Calculated properties

O vacancy in amorphous In–Al–Zn–O with a cation ratio In:Al:Zn of 3:1:2, 24 sampled sites that can trap electrons, Fermi level at the conduction band minimum; DD-PBE0 (remark: a learned potential made the glass; not checked against measurements); percentage of sites with q = 0 as the lowest-energy charge state 71 %; percentage of sites with q = +2 as the lowest-energy charge state 29 %
O vacancy in amorphous In–Ga–Mg–O with a cation ratio In:Ga:Mg of 1:1:1, 24 sampled sites that can trap electrons, Fermi level at the conduction band minimum; HSE06 (relaxed in HSE06) (remark: a learned potential made the glass; not checked against measurements); percentage of sites with q = 0 as the lowest-energy charge state 92 %; percentage of sites with q = +2 as the lowest-energy charge state 8 %